crystalline germanium (Fd-3m) with 6.8×10²⁰ cm⁻³ of bismuth impurities occupying 1.56% of the lattice sites, neutral dopants on a regular lattice, r2SCAN cell of the dopant-free crystal, SOC off, L valley used for the CBM | TASK on r2SCAN geometries (remark: not checked against measurements) | free-electron-to-donor ratio n/ND: 1
amorphous Ga-Zn mixed oxide with a molar Ga-to-Zn ratio of 5:1, Ga atom (neighbours O at 1.82, 1.83, 1.84 and 1.87 Å; nearest metal Ga at 3.08 Å; 4.81 Å from the defect) at an O vacancy (charge +1; the missing O was bonded to 2 Ga and 1 Zn; nearest metals Ga at 1.8 Å, Zn at 2.0 Å, Ga at 2.7 Å, Ga at 3.2 Å and Ga at 3.7 Å) | HSE06 on r2SCAN geometries (remark: a learned potential made the glass; this form is never the stable one in HSE06) | s-projected atomic spin population (PAW sphere): 0.003 electrons | p spin population ρp inside the atom's PAW sphere: 0.002 electrons | d component of the site-projected spin magnetisation (PAW sphere): 0.001 electrons
a free-standing (100) film of 4 cation layers cut from non-polar orthorhombic (Pbcn) HfO2, indexed on a 4.9 × 5.7 × 5.2 Å cell, bare | r2SCAN+rVV10 (remark: not checked against measurements) | mean bond length in cation plane 1 from each surface, averaged over both sides: 2.010 angstrom | mean bond length in cation plane 2 from each surface, averaged over both sides: 2.080 angstrom
vacuum-separated Hf0.5Zr0.5O2 (111) slab containing 5 cation layers and constructed from the monoclinic structure (space group P21/c), Hf/Zr in alternate layers, double-sided adsorption, 2 H2O per side, cell area 49 Å² | r2SCAN+rVV10 (remark: not checked against measurements; sensitive to the arrangement of H) | CN_eff (cation layer 1 from the higher-E_vac side): 6.3 | CN_eff (cation layer 2 from the higher-E_vac side): 6.6 | CN_eff (cation layer 3 from the higher-E_vac side): 6.7 | CN_eff (cation layer 4 from the higher-E_vac side): 6.6 | CN_eff (cation layer 5 from the higher-E_vac side): 6.3
(11-20) 180° domain wall in wurtzite ZnSe, armchair-type inversion domain boundary (IDB) | r2SCAN+rVV10 (remark: not checked against measurements; small changes of the gap are unreliable) | calculated energy band gap (of a single domain, on the supercell's k-mesh): 1.94 eV | calculated energy band gap (with the walls, on the supercell's k-mesh): 1.98 eV | VBM shift relative to a single domain: 0.00 eV | change in conduction band minimum from the single-domain value: 0.04 eV
gas-phase reaction Hf(CH3O)(MeCp)2(CH3) + Si(OH)(NH2)3 → Hf(OSi(NH2)3)(CH3O)(MeCp)2 + CH4, second reactant: a molecular model of a silanol on nitride; surface modeled: silicon nitride | transition-state theory with Eckart tunneling on r2SCAN-D4//ωB97X-D3(BJ) (remark: not checked against measurements) | log10 rate constant (cm3 molecule-1 s-1, 100 °C, high-P limit): -20.3 | log10 rate constant (cm3 molecule-1 s-1, 200 °C, high-P limit): -19.7 | log10 rate constant (cm3 molecule-1 s-1, 300 °C, high-P limit): -19.4 | log10 rate constant (cm3 molecule-1 s-1, 400 °C, high-P limit): -19.1
bare (111) face of copper, reaction AlMe2(OiPr) → AlMe(OiPr)* + Me* (AlMe2(OiPr) = isopropoxodimethylaluminium) at a full inhibitor layer of acetylacetone (enol) (bound by Hacac → C5H7O2* + ½ H2; 2.7 per nm²), slab cell with a surface area of 1.48 nm² | r2SCAN+rVV10 (remark: the inhibitors move aside, over an unknown barrier) | d(Al–C) of the reacting pair at the TS: 2.44 angstrom | d(Al–Cu) of the reacting pair at the TS: 2.51 angstrom | d(C–Cu) of the reacting pair at the TS: 2.13 angstrom
hexagonal La2O3 [P-3m1, #164], defect pair of a nitrogen atom occupying an oxygen lattice site and the lanthanum vacancy, charge +1, spin 1/2, on the O site with 4 La at a mean 2.39 Å, about C1 symmetry, nucleus: N with 2 O at 1.36 to 1.37 Å and 3 La at 2.96 to 3.26 Å, part of the defect and with the most spin | HSE | ¹⁴N A-tensor eigenvalue of smallest magnitude: 0.31 MHz | nitrogen-14 hyperfine interaction tensor eigenvalue with the middle absolute value: 2.27 MHz | largest-magnitude principal component of the nitrogen-14 hyperfine interaction: 121 MHz | core spin-polarisation contribution to the ¹⁴N Fermi contact term: -39.0 MHz
freestanding (001)-oriented tetragonal ZrO2 (P42/nmc) thin film with a thickness of 6 cation layers, top and bottom surfaces each with 2 HF added per 26 Å², Miller indices of the 3.6 × 3.6 × 5.2 Å cell | r2SCAN+rVV10 (remark: not checked against measurements) | energy of the uncleaved crystal above the bulk monoclinic phase (space group P21/c): 60.9 meV per cation
CHCHCHC* + O* → CCHCHC* + OH* on Ru(10-11) | rev-vdW-DF2 (remark: this method missed its lab check) | Ea relative to separately adsorbed reactants: 1.41 eV
gas-phase reaction Ta(NEt)(OiPr)3 → Ta(NEt)H(OiPr)2 + Me2CO | PBE0-D3(BJ) (remark: not checked against measurements; the saddle lies below the separated products) | one-step activation enthalpy at 298 K: 189.7 kJ mol⁻¹ | activation entropy ΔS‡ at T = 298 K and p = 1 bar for a single step: 2 J/(mol K)
AlN(10-10), with one OH on each top Al and one H on each top N, after adsorbing 1.1 HF per nm², 0.93 nm² cell | r2SCAN+rVV10 (remark: a rebuilt layer, which a real surface needn't reach; the starting surface has a lower form) | mean net atomic charge (Bader) of added H with 1 N neighbours: 0.36 e | average H–N bond length of added H bonded to 1 N: 1.013 angstrom
Be-doped rock-salt MgO (2 Be replacing Mg in 16 formula units), one quasi-random cell, (001) film clamped to the lattice of VN, space group P1, pseudocubic axes a ≤ b | r2SCAN+rVV10 (remark: this method missed its lab check; r2SCAN+rVV10 missed a lab check of how strain shifts anatase's soft mode) | ω_soft (E ∥ a): 496 cm⁻¹ | soft-mode frequency along the b axis: 500 cm⁻¹ | frequency of the c-polarised soft phonon: 384 cm⁻¹ | soft-mode fraction of the ionic dielectric constant along a: 0.09 | ratio of the soft-mode dielectric strength to the ionic permittivity along b: 0.12 | Δε_soft/ε_ion along c: 0.12
SiOCN glass (H atomic fraction 11%, model stoichiometry Si40O40N18C10H14), one Ar atom, bottleneck in one cell, ring of 11 Si + 2 C + 2 N + 7 O, center 2.28 Å from the closest atom of the pristine glass, closest contact d(Ar–H) = 2.42 Å | transition-state theory on r2SCAN+rVV10 (remark: not checked against measurements; the glass is a bond-switching model; uncertain by an order of magnitude or more; a real film may be far more permeable) | log10 permeability coefficient (mol m⁻¹ s⁻¹ Pa⁻¹) for that cell at 200 °C, dilute gas: -17.1 | log10 permeability coefficient (mol m⁻¹ s⁻¹ Pa⁻¹) for that cell at 400 °C, dilute gas: -16.2
clean TiN(100), reaction Ru(PhEt)(Et-chd) → Ru(PhEt)* + Et-chd* (Ru(PhEt)(Et-chd) = (1-ethyl-1,4-cyclohexadiene)(ethylbenzene)ruthenium) at a full inhibitor layer of butylphosphonic acid (bound by BuPO3H2 → PC4H10O3* + ½ H2; 5.6 per nm²), 1.78 nm² slab cell, gas phase at 10 Pa | transition-state theory on rev-vdW-DF2//r2SCAN+rVV10 (remark: not checked against measurements; a structure isn't fully relaxed; a surface atom is drawn up, over an unknown barrier; from a constrained structure, not a true saddle; its electronic state is in doubt; the final products' energy is unknown; with estimated vibrations) | log10 of the net turnover frequency in s⁻¹ at 150 °C, neglecting competing reactions: -130.2 | log10 of the net turnover frequency in s⁻¹ at 250 °C, neglecting competing reactions: -105.6 | log10 of the net turnover frequency in s⁻¹ at 350 °C, neglecting competing reactions: -88.8
Ir3 cluster on Rh(111), most stable isomer not lying flat on the surface | GGA-PBEsol | shortest Ir-Ir internuclear distance in the cluster: 2.31 angstrom | shortest bond length to surface Rh: 2.42 angstrom | net atomic charge summed over the cluster, Bader method: -0.13 e | net Hirshfeld spin moment of the cluster: 0.0 μB | adhesion energy relative to the free cluster frozen in its supported geometry (positive = bound): 9.46 eV
a-InGaZnO (In:Ga:Zn = 4:1:1), In atom (bonded to 5 O; 2.14 Å from the defect) at an O vacancy holding one H (charge -1; as H on metal; the missing O was bonded to 2 In and 1 Ga; nearest metals In at 1.7 Å, In at 1.8 Å, In at 2.1 Å, In at 3.0 Å and In at 3.6 Å) | r²SCAN (remark: such values missed their lab check, which had only other elements; a learned potential made the glass; it may ionize in a larger cell; metals trap two of the electrons, and in HSE06 such forms are almost never as stable as charge +1) | indium-115 quadrupolar coupling C_Q: -201 MHz | ηQ: 0.76
gas-phase electron-impact dissociative ionization PbOCl2 + e⁻ → O⁺ + PbCl2 + 2e⁻ | B2GP-PLYP-D3(BJ)//ωB97X-D3(BJ) (remark: not checked against measurements) | thermochemical reaction threshold ΔE(0 K): 14.49 eV
LaIrIn5 [P4/mmm], r2SCAN structure | PBEsol + Boltzmann transport with a constant mean free path (remark: not checked against measurements) | relative resistivity change in a transverse magnetic field (orbital effect, averaged over three axes, B times mean free path of 100 T nm): 2.1 % | relative resistivity change in a transverse magnetic field (orbital effect, averaged over three axes, B times mean free path of 1000 T nm): 50 % | longitudinal orbital magnetoresistance Δρ/ρ at Bℓ = 100 T nm, averaged over three axes: 0.62 % | longitudinal orbital magnetoresistance Δρ/ρ at Bℓ = 1000 T nm, averaged over three axes: 12 %
Si-terminated C54-TiSi2(111) with an adlayer of O atoms, lateral cell area: 1.36 nm² | r2SCAN+rVV10//rev-vdW-DF2 (remark: not checked against measurements; the surface itself rearranges; lies above a mixture of thinner and denser layers in rev-vdW-DF2) | adlayer formation energy per adsorbate at 2.2/nm², with gas-phase O2 as the reference state: -3.66 eV | adlayer formation energy per adsorbate at 4.4/nm², with gas-phase O2 as the reference state: -3.74 eV | adlayer formation energy per adsorbate at 6.6/nm², with gas-phase O2 as the reference state: -3.87 eV | adlayer formation energy per adsorbate at 8.8/nm², with gas-phase O2 as the reference state: -3.81 eV | adlayer formation energy per adsorbate at 11.0/nm², with gas-phase O2 as the reference state: -3.79 eV | adlayer formation energy per adsorbate at 13.2/nm², with gas-phase O2 as the reference state: -3.92 eV
CH3NH(a) → CH3N(a) + H(a) on the Co(0001) facet | optB88-vdW//rev-vdW-DF2 (remark: the same calculation in rev-vdW-DF2 missed its lab check) | barrier height from the adsorbed reactant to the transition state: 0.62 eV
amorphous In-Zn mixed oxide with a molar In-to-Zn ratio of 1:3, O atom (neighbours Zn at 1.94 Å (which has 4 O), Zn at 1.97 Å (4 O), In at 2.29 Å (5 O), In at 2.47 Å (6 O); 1.57 Å from the defect) at an O vacancy holding one H (charge -1; as H on metal; the missing O was bonded to 2 In and 2 Zn; nearest metals Zn at 1.8 Å, In at 2.0 Å, In at 2.3 Å, Zn at 2.4 Å and Zn at 3.3 Å) | r²SCAN (remark: not checked against measurements; a learned potential made the glass; it may ionize in a larger cell; metals trap two of the electrons, and in HSE06 such forms are almost never as stable as charge +1; without the cell's charged background, about 0.2 eV higher per unit of positive charge; with the core hole its sign may differ) | O 1s binding energy shift without final-state effects, relative to the O average in the defect-free film: -0.33 eV | initial-state chemical shift of the O 1s XPS binding energy from the same atom's defect-free value: -0.72 eV
Si dangling bond (two Si and one O back bonds) near the interface of HfO2 on Si(001) with a SiO2 interlayer, 0.6 Å into the Si from interface 1, the upper (001) face of Si against SiO2, total charge 0, reaction: Si• + HCl → Si-Cl + H | HSE (remark: one path at one site in one model; the released atom ends up bonded, not free; not checked against measurements) | forward activation energy: 0.53 eV
AlScGe [Cmcm, #63], relaxed using the r2SCAN functional, a the shortest axis and b the longest | r2SCAN + SOC | ballistic-limit conductance per cross-sectional area, current crossing the (001) plane: 0.330 ×10¹⁵ S/m² | ballistic-limit conductance per cross-sectional area, current crossing the (100) plane: 0.477 ×10¹⁵ S/m² | ballistic-limit conductance per cross-sectional area, current crossing the (010) plane: 0.317 ×10¹⁵ S/m² | ballistic-limit conductance per cross-sectional area, current crossing the (110) plane: 0.460 ×10¹⁵ S/m² | ballistic-limit conductance per cross-sectional area, current crossing the (101) plane: 0.432 ×10¹⁵ S/m² | ballistic-limit conductance per cross-sectional area, current crossing the (011) plane: 0.336 ×10¹⁵ S/m²
bare RuAl(110), C atom (bonded to O and Co; one of 3 alike) of intact adsorbed dicobalt hexacarbonyl tert-butylacetylene, coverage 1.00 per nm² | RPBE ΔSCF on r2SCAN+rVV10 geometries (remark: its lab check passed, but had no case like this; at best metastable, as a reacted form is lower) | EB(C 1s) (EF = 0, calibrated to one experimental line): 286.18 eV
otherwise H-terminated GaN(0001), reaction NH2* + H* → NH3(g) (recombinative desorption) at two neighbouring top atoms (B-NH2 and Ga-H), three out of four top-layer atoms carry H, 1.05 nm² simulation cell | r2SCAN+rVV10 (remark: the reference surface relaxed to a lower form) | transition-state interatomic distance of the N–H bond made in the reaction: 1.44 angstrom | TS bond length of the Ga–H bond that is cleaved: 1.79 angstrom | TS bond length of the B–N bond that is cleaved: 1.55 angstrom | lower bound on the imaginary frequency of the transition state: 1200 cm⁻¹
SiOCH, modeled as methylated amorphous SiO2 with 2.8 Si-CH3 and 1.4 OH per nm², reaction O-H* + Hf(MeCp)2Me(OMe) → O-Hf(MeCp)2(OMe)* + CH4 (Hf(MeCp)2Me(OMe) = methoxo(methyl)bis(methylcyclopentadienyl)hafnium), slab cell with a surface area of 1.45 nm² | rev-vdW-DF2//r2SCAN+rVV10 (remark: not checked against measurements; one patch of a glass that a learned potential made; the slab may have a lower form) | energy of the adsorbed products relative to the separated reactants: -2.55 eV | ΔE_rxn (separated reactants → separated products): -2.38 eV | desorption energy of the gaseous by-product: 0.17 eV
a single Ir adatom on Ir(111) with Cr in a quarter of its top layer | transition-state theory on PBEsol (remark: not checked against measurements; the added element's arrangement is assumed) | jump rate per path along the easiest diffusion direction at 25 °C: 0.037 s⁻¹ | jump rate per path along the easiest diffusion direction at 100 °C: 22 s⁻¹ | jump rate per path along the easiest diffusion direction at 250 °C: 32000 s⁻¹ | jump rate per path along the easiest diffusion direction at 400 °C: 1.8e+06 s⁻¹
amorphous In-Ga-Zn oxide (In:Ga:Zn = 4:2:3), O atom (bonded to 4 Zn; 3.96 Å from the defect) at interstitial H (charge +1; as a hydroxyl; nearest metals Zn at 2.2 Å, Zn at 2.6 Å, In at 2.6 Å, In at 2.7 Å and In at 2.8 Å) | r²SCAN (remark: not checked against measurements; a learned potential made the glass; without the cell's charged background, about 0.2 eV higher per unit of positive charge; with the core hole its sign may differ) | O 1s binding energy shift without final-state effects, relative to the O average in the defect-free film: 0.28 eV | initial-state chemical shift of the O 1s XPS binding energy from the same atom's defect-free value: 0.12 eV
gaseous AlMe2(OMe) | PBE0-D3(BJ) | electric dipole moment: 0.92 D | HOMO eigenvalue: -7.52 eV | calculated HOMO–LUMO gap: 7.09 eV | zero point energy: 296.3 kJ mol⁻¹ | S°_298: 391 J/(mol K) | ω of the strongest IR band (harmonic): 1227 cm⁻¹
Os [P6_3/mmc, #194], freestanding 1.78 nm thick membrane with (11-20) surface orientation, made, [1-100] transport, 13 ML slab, 300 K | PBEsol + non-self-consistent spin-orbit coupling on rescaled r2SCAN geometries (remark: not checked against measurements; the relaxation wasn't fully converged; functionals differ widely on its moments) | Sharvin conductance per unit width: 11.2 G₀/nm | area-normalized ballistic conductance: 0.491 ×10¹⁵ S/m² | ballistic conductance per area normalized to the bulk value: 0.450 | σ/σ_bulk in the constant relaxation time approximation with τ = τ_bulk: 0.131
Zr5Si4 [P4_12_12, #92] | rev-vdW-DF2 | formation energy per atom: -0.91 eV/atom [measured: formation enthalpy = -195.3 kcal/mol (298 K)]